{"formula": "Mo", "sg": "Im-3m", "case": "Ti-B pair (Ti on Mo's site and interstitial B), 108-site supercell", "xc": "DFT (r2SCAN)", "Ti–B interatomic distance (most energetically favourable geometry identified) [angstrom]": 4.81}